DFT results

When gaseous CoF(NH2) (name: amidofluorocobalt) is calculated with r²SCAN-D4//ωB97X-D3(BJ) (remark: not checked against measurements), the E(neutral) − E(anion) at the anion's equilibrium geometry is 1.72 eV. We ran r²SCAN-D4//ωB97X-D3(BJ) on gaseous SiF3(OiPr) (name: trifluoro(isopropoxy)silane) (remark: not checked against measurements; the ion is at best metastable) and found that its E(neutral) − E(anion) at the anion's equilibrium geometry is 1.99 eV. When gaseous MoOCl(NEtMe) (name: chloro(ethylmethylamido)oxomolybdenum) is calculated with B2GP-PLYP-D3(BJ)//ωB97X-D3(BJ) (remark: not checked against measurements), the E(neutral) − E(anion) at the anion's equilibrium geometry is 1.31 eV. When gaseous SiEtF3 (name: ethyltrifluorosilane) is calculated with PBE0-D3(BJ)//ωB97X-D3(BJ) (remark: not checked against measurements; the ion is at best metastable), the E(neutral) − E(anion) at the anion's equilibrium geometry is 1.69 eV. We ran PBE0-D3(BJ)//ωB97X-D3(BJ) on gaseous RhCp(PH3) (name: (cyclopentadienyl)(phosphine)rhodium) (remark: not checked against measurements) and found that its E(neutral) − E(anion) at the anion's equilibrium geometry is 1.13 eV. We ran ωB97M-V//ωB97X-D3(BJ) on gaseous SnMe3F (name: fluorotrimethyltin) (remark: not checked against measurements; the ion is at best metastable) and found that its E(neutral) − E(anion) at the anion's equilibrium geometry is 1.52 eV. We ran ωB97M-V//ωB97X-D3(BJ) on gaseous In(NMe3) (name: (trimethylamine)indium) (remark: not checked against measurements; more diffuse functions might bind the anion more; the ion is at best metastable) and found that its E(neutral) − E(anion) at the anion's equilibrium geometry is -0.03 eV. We ran CCSD(T)//ωB97X-D3(BJ) on gaseous RhH2Cl (name: chlorodihydridorhodium) (remark: not checked against measurements) and found that its E(neutral) − E(anion) at the anion's equilibrium geometry is 3.30 eV. When gaseous Nb(OH)3 (name: trihydroxoniobium) is calculated with B2GP-PLYP-D3(BJ)//ωB97X-D3(BJ) (remark: not checked against measurements; spin-contaminated), the E(neutral) − E(anion) at the anion's equilibrium geometry is 0.60 eV. We ran B2GP-PLYP-D3(BJ)//ωB97X-D3(BJ) on gaseous Fe(CO)3(PH3) (name: tricarbonyl(phosphine)iron) (remark: not checked against measurements; the double hybrid and the other functionals disagree; spin-contaminated) and found that its E(neutral) − E(anion) at the anion's equilibrium geometry is 3.54 eV. When gaseous TaOI2 (name: diiodooxotantalum) is calculated with CCSD(T)//ωB97X-D3(BJ) (remark: not checked against measurements; a ground state's spin is unsure; probably a little low, as the bonds to iodine come out too short), the E(neutral) − E(anion) at the anion's equilibrium geometry is 2.02 eV. We ran r²SCAN-D4//ωB97X-D3(BJ) on gaseous B(SiH3) (name: (silyl)boron) (remark: not checked against measurements) and found that its E(neutral) − E(anion) at the anion's equilibrium geometry is 1.25 eV. When gaseous Mo(NtBu) (name: (tert-butylimido)molybdenum) is calculated with r²SCAN-D4//ωB97X-D3(BJ) (remark: not checked against measurements), the E(neutral) − E(anion) at the anion's equilibrium geometry is 0.64 eV. When gaseous HNSi (name: iminosilylene) is calculated with CCSD(T)//ωB97X-D3(BJ) (remark: not checked against measurements; more diffuse functions might bind the anion more; the ion is at best metastable), the E(neutral) − E(anion) at the anion's equilibrium geometry is 0.19 eV. When gaseous BMe(PH3) (name: methyl(phosphine)boron) is calculated with CCSD(T)//ωB97X-D3(BJ) (remark: not checked against measurements), the E(neutral) − E(anion) at the anion's equilibrium geometry is 0.50 eV. When gaseous VS2 (name: vanadium disulfide) is calculated with CCSD(T)//ωB97X-D3(BJ) (remark: not checked against measurements; not a one-electron transition, so may not be a spectrum's first strong band), the E(neutral) − E(anion) at the anion's equilibrium geometry is 2.91 eV. We ran B2GP-PLYP-D3(BJ)//ωB97X-D3(BJ) on gaseous V(OiPr)3 (name: triisopropoxovanadium) (remark: not checked against measurements; an electronic state is unsure) and found that its E(neutral) − E(anion) at the anion's equilibrium geometry is 1.55 eV. When gaseous AlMe(OH2) (name: aqua(methyl)aluminium) is calculated with ωB97M-V//ωB97X-D3(BJ) (remark: not checked against measurements; more diffuse functions might bind the anion more; the ion is at best metastable), the anion vertical detachment energy (anion consists of loosely bound fragments) is 0.18 eV. We ran PBE0-D3(BJ)//ωB97X-D3(BJ) on gaseous LaCl (name: lanthanum monochloride) (remark: not checked against measurements) and found that its E(neutral) − E(anion) at the anion's equilibrium geometry is 1.00 eV. When gaseous ReO2F (name: fluorodioxorhenium) is calculated with ωB97M-V//ωB97X-D3(BJ) (remark: not checked against measurements; spin-contaminated), the E(neutral) − E(anion) at the anion's equilibrium geometry is 2.62 eV. When gaseous SiF4(NMe3) (name: tetrafluoro(trimethylamine)silicon) is calculated with B2GP-PLYP-D3(BJ)//ωB97X-D3(BJ) (remark: not checked against measurements; the ion is at best metastable), the anion vertical detachment energy (anion consists of loosely bound fragments) is 1.56 eV. We ran r²SCAN-D4//ωB97X-D3(BJ) on gaseous Si2H5Cl (name: chlorodisilane) (remark: not checked against measurements) and found that its E(neutral) − E(anion) at the anion's equilibrium geometry is 1.84 eV. When gaseous WCl(NH2) (name: amidochlorotungsten) is calculated with ωB97M-V//ωB97X-D3(BJ) (remark: not checked against measurements), the E(neutral) − E(anion) at the anion's equilibrium geometry is 1.46 eV. When gaseous MnI(CO) (name: carbonyliodomanganese) is calculated with B2GP-PLYP-D3(BJ)//ωB97X-D3(BJ) (remark: not checked against measurements; spin-contaminated; probably a little low, as the bonds to iodine come out too short), the E(neutral) − E(anion) at the anion's equilibrium geometry is 1.44 eV. We ran r²SCAN-D4//ωB97X-D3(BJ) on gaseous WOBr2 (name: dibromooxotungsten) (remark: not checked against measurements) and found that its E(neutral) − E(anion) at the anion's equilibrium geometry is 1.92 eV. We ran PBE0-D3(BJ)//ωB97X-D3(BJ) on gaseous Ir(C5Me5)(CO)2 (name: dicarbonyl(pentamethylcyclopentadienyl)iridium) (remark: not checked against measurements; the ion is at best metastable) and found that its E(neutral) − E(anion) at the anion's equilibrium geometry is 0.99 eV. When gaseous ZrF4(thf) (name: tetrafluoro(tetrahydrofuran)zirconium) is calculated with r²SCAN-D4//ωB97X-D3(BJ) (remark: not checked against measurements; the ion is at best metastable), the E(neutral) − E(anion) at the anion's equilibrium geometry is 1.03 eV. When gaseous Ru(PH3) (name: (phosphine)ruthenium) is calculated with r²SCAN-D4//ωB97X-D3(BJ) (remark: not checked against measurements; a ground state's spin is unsure; an electronic state is unsure), the E(neutral) − E(anion) at the anion's equilibrium geometry is 0.71 eV. We ran B2GP-PLYP-D3(BJ)//ωB97X-D3(BJ) on gaseous Hacac (name: acetylacetone (enol)) (remark: not checked against measurements; more diffuse functions might bind the anion more; the ion is at best metastable) and found that its E(neutral) − E(anion) at the anion's equilibrium geometry is -0.06 eV. We ran ωB97M-V//ωB97X-D3(BJ) on gaseous MoOCl(NMe2) (name: chloro(dimethylamido)oxomolybdenum) (remark: not checked against measurements) and found that its E(neutral) − E(anion) at the anion's equilibrium geometry is 1.59 eV. When gaseous OsCl (name: osmium monochloride) is calculated with PBE0-D3(BJ)//ωB97X-D3(BJ) (remark: not checked against measurements), the E(neutral) − E(anion) at the anion's equilibrium geometry is 2.19 eV.